| crystal | symmetry | system | method | remark | result |
|---|---|---|---|---|---|
| Mo2IrCo5 | Amm2 | +0.75% shear deformation between [010] and [100] | GGA-PBEsol | - | average DOS within approximately ±0.2 eV of the Fermi level 0.843 states/eV per atom; spin polarization around the Fermi energy 4.51 %; largest on-site spin moment 0.552 μ_B; E(ε) − E(0) 0.266 meV per atom; shear stress τ 0.983 GPa |
| ZrPd5Ga | P4/mmm | uniaxial [001] strain of +2%, laterally clamped | r²SCAN | - | average DOS within approximately ±0.2 eV of the Fermi level 0.168 states/eV per atom; E(ε) − E(0) 4.157 meV per atom; axial stress under uniaxial loading (tensile positive) 3.991 GPa |
| MoMg6 | Fm-3m | - | AM05 | - | average DOS within approximately ±0.2 eV of the Fermi level 0.899 states/eV per atom |
| AlSb | Cmcm | - | r2SCAN-L | doubtful: it relaxed to a cell whose proportions differ from the given one's by over 8% | average DOS within approximately ±0.2 eV of the Fermi level 0.404 states/eV per atom; average Fermi velocity 7.088 10⁵ m/s; total-energy difference E − E_Cm -147.7 meV per atom |
| GdCoGe3 | Pmn21 | - | HSE | - | average DOS within approximately ±0.2 eV of the Fermi level 0.174 states/eV per atom; spin polarization around the Fermi energy -4.89 %; largest on-site spin moment 7.090 μ_B; total-energy difference E − E_I4mm 45.25 meV per atom |
| In3Te4 | C2/m | - | HSE | - | average DOS within approximately ±0.2 eV of the Fermi level 0.224 states/eV per atom |
| C3Si7 | Cm | - | r²SCAN | - | average DOS within approximately ±0.2 eV of the Fermi level 0.096 states/eV per atom |
| Ba2Zn7Tl | P-4m2 | - | r²SCAN | - | average DOS within approximately ±0.2 eV of the Fermi level 0.616 states/eV per atom |
| PtRhNiAl3 | P4mm | under uniaxial strain of +1.2% in the [110] direction | HSE | - | average DOS within approximately ±0.2 eV of the Fermi level 0.245 states/eV per atom; E(ε) − E(0) 1.277 meV per atom; axial stress under uniaxial loading (tensile positive) 2.492 GPa |
| WHfSi3C5 | P3m1 | - | GGA-PBEsol | - | average DOS within approximately ±0.2 eV of the Fermi level 0.342 states/eV per atom |
| Ta3Al4 | I4/mmm | in the Mo3Al4 lattice | GGA-PBEsol | - | average DOS within approximately ±0.2 eV of the Fermi level 0.687 states/eV per atom |
| MnAg3 | Pm-3m | in the MnPt3 lattice | SCAN+rVV10 | - | average DOS within approximately ±0.2 eV of the Fermi level 0.412 states/eV per atom; average Fermi velocity 7.495 10⁵ m/s; spin polarization around the Fermi energy -36.97 %; largest on-site spin moment 4.184 μ_B |
| Hf3FeRh2 | P4/mmm | biaxial ε_∥ = -1.2%, (001) plane | AM05 | - | average DOS within approximately ±0.2 eV of the Fermi level 0.847 states/eV per atom; spin polarization around the Fermi energy 10.09 %; largest on-site spin moment 0.839 μ_B |
| In3Sb2As | I4/mmm | under uniaxial strain of +1.6% in the [110] direction | WC | - | average DOS within approximately ±0.2 eV of the Fermi level 0.588 states/eV per atom |
| CdMnSi | P4/nmm | in the MgMnSi lattice | OFR2 | - | average DOS within approximately ±0.2 eV of the Fermi level 0.553 states/eV per atom; spin polarization around the Fermi energy -29.74 %; largest on-site spin moment 2.171 μ_B |
| Mn2S3 | R-3c | - | r²SCAN | - | average DOS within approximately ±0.2 eV of the Fermi level 0.472 states/eV per atom; largest on-site spin moment 2.937 μ_B |
| Sr4Ga2Ge2BiAs | Pm | in the Sr4Al2Ge2BiAs lattice | WC | - | average DOS within approximately ±0.2 eV of the Fermi level 0.268 states/eV per atom |
| ψ-Au3In2 | - | biaxial ε_∥ = -0.8%, (10-10) plane | TM | - | average DOS within approximately ±0.2 eV of the Fermi level 0.276 states/eV per atom |
| NaTi2O4 | Imm2 | - | LAK | - | average DOS within approximately ±0.2 eV of the Fermi level 0.168 states/eV per atom |
| NiAl3 | P6_3/mmc | - | GGA-PBEsol | - | average DOS within approximately ±0.2 eV of the Fermi level 0.502 states/eV per atom |
| Ta7Co | Im-3m | - | MS-B86bl | - | average DOS within approximately ±0.2 eV of the Fermi level 1.028 states/eV per atom |
| Zr2C | P-3m1 | in the Ti2C lattice | r²SCAN | - | average DOS within approximately ±0.2 eV of the Fermi level 0.655 states/eV per atom; average Fermi velocity 3.889 10⁵ m/s |
| B2 CoSi | - | biaxial ε_∥ = -1.5%, (001) plane | LDA | - | average DOS within approximately ±0.2 eV of the Fermi level 0.888 states/eV per atom; average Fermi velocity 2.754 10⁵ m/s; spin polarization around the Fermi energy -36.34 %; largest on-site spin moment 0.329 μ_B |
| CuInSn2O6 | R3 | under uniaxial strain of +1% in the [11-20] direction | GGA-PBEsol | doubtful: the average over energy may be far from the value at the Fermi level itself, and can even change the other way | average DOS within approximately ±0.2 eV of the Fermi level 0.695 states/eV per atom |
| V5Ir4Pd | P4/mmm | in the Nb5Ir4Pd lattice | GGA-PBEsol | - | average DOS within approximately ±0.2 eV of the Fermi level 1.286 states/eV per atom |
| TiPt4Al3 | P4/mmm | - | LDA (VWN) | - | average DOS within approximately ±0.2 eV of the Fermi level 0.472 states/eV per atom |
| Al4N2AsSb | P-4m2 | in the Ga4N2AsSb lattice | MS-B86bl | - | average DOS within approximately ±0.2 eV of the Fermi level 0.238 states/eV per atom |
| Mg4IrAuIn2 | P-6m2 | - | LDA | - | average DOS within approximately ±0.2 eV of the Fermi level 0.357 states/eV per atom |
| ReAu3Cu | C2/c | biaxial ε_∥ = -1%, (100) plane | N12 | - | average DOS within approximately ±0.2 eV of the Fermi level 0.944 states/eV per atom; spin polarization around the Fermi energy -6.96 %; largest on-site spin moment 0.660 μ_B |
| InCo2AsP | Fmm2 | - | GGA-PBEsol | - | average DOS within approximately ±0.2 eV of the Fermi level 0.664 states/eV per atom |
| cubic PbVO3 | Pm-3m | - | r2SCAN+rVV10 | - | average DOS within approximately ±0.2 eV of the Fermi level 0.306 states/eV per atom; spin polarization around the Fermi energy 99.67 %; largest on-site spin moment 0.927 μ_B |
| YGe2 | I4_1/amd | - | SCAN+rVV10 | - | average DOS within approximately ±0.2 eV of the Fermi level 0.332 states/eV per atom |